Simulation summary

Formula, Space group, Theory, Computed band gap [eV]
CsCu2I3, "Cmcm, orthorhombic", revTPSS, 2.42